Calculated properties

AB-type thermal ALD process for NbSi2 on Si-terminated NbSi2(10-12) (A = Nb(N(CH3)2)5, B = SiH2Cl2), doses: 10 Pa for 2 s then 100 Pa for 10 s, with 5 s purges by a mean-field microkinetic model on RPBE//rev-vdW-DF2 (worse than guessing on published processes) (remark: this model missed its lab check; growth from the precursor alone may be false; the model has no sink for the precursor's carbon, so any that stays limits growth; some by-products' volatility is assumed; saturation is unsure, as dense layers rebuild the surface; no growth of NbSi2; that may be false, as this functional puts deposition too far uphill) => net Nb growth per cycle at 400 °C 0.00 atoms/nm², net Si growth per cycle at 400 °C 0.00 atoms/nm²